Simulation summary

## Ca4KS12Ta3 (I-42d, no. 122)
r2SCAN meta-GGA results
theoretical density: 3.40 g/cm3
energy above the convex hull of competing phases: 56 meV atom⁻¹
E_coh: 5.05 eV per atom

## Hg4RbY (P6/mmm, no. 191)
r2SCAN meta-GGA results
theoretical density: 9.04 g/cm3
energy above the convex hull of competing phases: 34 meV atom⁻¹
E_coh: 1.48 eV per atom
density of states at the Fermi level: 0.53 per eV per atom